{"formula": "Al2Ga2P3Sb", "sg": "R3m", "xc": "LDA", "volume [Å³/atom]": 22}